Simulation summary

Crystal & Symmetry & System & Functional & Result \\
\hline
Pd$_2$Pt$_2$Ni$_7$ intermetallic & C2/m & - & v2-sregTM & DOS within ~0.4 eV of E$_F$ 1.224 states/eV per atom; electron spin polarization in an energy window around E$_F$ -63.68 %; largest local spin magnetic moment μ$_{spin}$ 0.796 μ_B \\
tantalum tin platinum selenide TaSn$_2$Pt$_2$Se$_{10}$ & C2/m & - & r²SCAN+D3(BJ) & DOS within ~0.4 eV of E$_F$ 0.290 states/eV per atom \\
Pd$_6$CuAuIn$_2$ intermetallic & P$\bar{1}$ & - & r²SCAN+SOC & DOS within ~0.4 eV of E$_F$ 0.380 states/eV per atom \\
V$_6$MnCo intermetallic & Cmmm & +1.5% biaxial strain in the (010) plane, other dimensions held & r²SCAN+rVV10 & DOS within ~0.4 eV of E$_F$ 0.889 states/eV per atom; total energy per atom referenced to zero strain 8.960 meV per atom; mean biaxial stress (tension positive) 7.574 GPa \\